Simulation summary

Ca46Sc3Al17 (P1, triclinic)
functional: r²SCAN
density ρ: 1.92 g/cm³
formation energy with respect to competing phases: 43 meV atom⁻¹
energy of cohesion: 2.70 eV per atom
DOS(EF): 0.29 per eV per atom

Ca2Sn5Te8 (P4/mmm, tetragonal)
functional: r²SCAN+rVV10
density ρ: 5.78 g/cm³
formation energy with respect to competing phases: 82 meV atom⁻¹
energy of cohesion: 3.41 eV per atom
DOS(EF): 0.52 per eV per atom

Li2Sr2Mg2SiTe3 (Pm)
functional: r²SCAN
density ρ: 3.75 g/cm³
formation energy with respect to competing phases: 109 meV atom⁻¹
energy of cohesion: 3.29 eV per atom

CuSbS (Pnma, orthorhombic)
functional: r²SCAN
density ρ: 5.36 g/cm³
formation energy with respect to competing phases: 39 meV atom⁻¹
energy of cohesion: 3.33 eV per atom

BaMg27B48 (P-62m, hexagonal)
functional: r²SCAN
density ρ: 2.57 g/cm³
formation energy with respect to competing phases: 39 meV atom⁻¹
energy of cohesion: 4.70 eV per atom
DOS(EF): 0.27 per eV per atom

Fe8Co11Ge4 (P-42m, tetragonal)
functional: r²SCAN
density ρ: 8.46 g/cm³
formation energy with respect to competing phases: 21 meV atom⁻¹
energy of cohesion: 4.74 eV per atom
DOS(EF): 0.18 per eV per atom

Cd3Al2Sn3As8 (I-43m)
functional: r²SCAN+rVV10
density ρ: 5.23 g/cm³
formation energy with respect to competing phases: 61 meV atom⁻¹
energy of cohesion: 3.12 eV per atom

Ba2In2Te3 (R-3m, rhombohedral)
functional: r²SCAN+rVV10
density ρ: 5.53 g/cm³
formation energy with respect to competing phases: 44 meV atom⁻¹
energy of cohesion: 3.75 eV per atom

SrSmTl2 (P4/mmm, tetragonal)
functional: BEEF-vdW
density ρ: 8.38 g/cm³
DOS(EF): 0.77 per eV per atom

LaPt (Pnma)
functional: r²SCAN
density ρ: 10.97 g/cm³
formation energy with respect to competing phases: -72 meV atom⁻¹
energy of cohesion: 6.07 eV per atom
DOS(EF): 0.68 per eV per atom

K4Bi2Si2O7(CO3)2 (R-3m, rhombohedral)
functional: r²SCAN+rVV10
density ρ: 4.05 g/cm³
formation energy with respect to competing phases: 54 meV atom⁻¹
energy of cohesion: 5.15 eV per atom

RbKHf4Sb4ON (P2/m, monoclinic)
functional: r²SCAN
density ρ: 7.71 g/cm³
formation energy with respect to competing phases: 239 meV atom⁻¹
energy of cohesion: 4.73 eV per atom
DOS(EF): 0.50 per eV per atom

Fe31O48 (R3, rhombohedral)
functional: r²SCAN+U
density ρ: 5.13 g/cm³
formation energy with respect to competing phases: 37 meV atom⁻¹

GeAs2Te4 (R3m, rhombohedral)
functional: rev-vdW-DF2
density ρ: 6.25 g/cm³
formation energy with respect to competing phases: -3 meV atom⁻¹
DOS(EF): 0.00 per eV per atom
measured: GeAs2Te4 (trigonal, R-3m): density 6.26 g/cm³ (X-ray density)

Cu3Sc2AlO6 (P-3m1, trigonal)
functional: r²SCAN
density ρ: 4.74 g/cm³
formation energy with respect to competing phases: 75 meV atom⁻¹
energy of cohesion: 5.79 eV per atom

MoSi2O7 (P2/c, monoclinic)
functional: r²SCAN+U+rVV10
density ρ: 3.63 g/cm³
formation energy with respect to competing phases: 174 meV atom⁻¹

3R β-indium(III) selenide
functional: r²SCAN+rVV10
density ρ: 6.08 g/cm³
formation energy with respect to competing phases: 18 meV atom⁻¹
energy of cohesion: 3.32 eV per atom
measured: In2Se3 (orthorhombic): density 5.67 g/cm³; In2Se3 (phase not stated): cohesive energy 3.05 eV per atom (heats of formation)

Lu7ScHf6N14 (R-3)
functional: GGA-PBEsol
density ρ: 12.49 g/cm³
formation energy with respect to competing phases: -2 meV atom⁻¹
DOS(EF): 0.20 per eV per atom

Cu16CdGa15Se16S15At (P1)
functional: r²SCANh
density ρ: 5.19 g/cm³
formation energy with respect to competing phases: 27 meV atom⁻¹

Ta6Ni16Ge3As4 (I4/mmm)
functional: r²SCAN
density ρ: 11.62 g/cm³
formation energy with respect to competing phases: 41 meV atom⁻¹
energy of cohesion: 5.35 eV per atom
DOS(EF): 0.73 per eV per atom

Ba2Ti5HO9 (P4/mmm, tetragonal)
functional: r²SCAN
density ρ: 5.56 g/cm³
energy of cohesion: 6.26 eV per atom
DOS(EF): 0.181 per eV per atom

Mg2NiN2 (R-3m, rhombohedral)
functional: r²SCAN+rVV10
density ρ: 3.40 g/cm³
formation energy with respect to competing phases: 103 meV atom⁻¹
energy of cohesion: 4.17 eV per atom

Li2CoN (C2/m, monoclinic)
functional: r²SCAN
density ρ: 3.13 g/cm³
formation energy with respect to competing phases: 42 meV atom⁻¹
energy of cohesion: 3.50 eV per atom

Pb8Tb18RuI18 (P-3m1, trigonal)
functional: r²SCAN+rVV10
density ρ: 7.30 g/cm³
DOS(EF): 0.22 per eV per atom